Calculations on the tetragonal Ti5Si4(100)/tetragonal Sn(101) interface with r²SCAN+rVV10 yield an ideal work of separation (W_sep) of 2.36 J/m², a closest atomic contact across the interface of 2.76 Å and a work function of Ti5Si4 minus that of Sn of -0.22 eV.
Calculations on the GaN(10-10)/Ni2In interface with r²SCAN with HSE06 band edges (remark: this method failed its lab check) yield an electron Schottky barrier of 1.53 eV and a hole Schottky barrier of 1.62 eV.
Calculations on Si0.9Pr0.1O1.95 on top of GaN with DFT-r2SCAN (remark: a learned potential made the glass) yield a volumetric mass density of the gate dielectric of 2.580 g/cc and an insulator ε∞ of 2.256.
With r²SCAN+rVV10, we obtain for Pm-3n Nb3Sn(100) on Pnnm CuSe2(010) an ideal work of separation (W_sep) of 3.31 J/m², a closest atomic contact across the interface of 2.46 Å and a work function of Nb3Sn minus that of CuSe2 of -1.57 eV.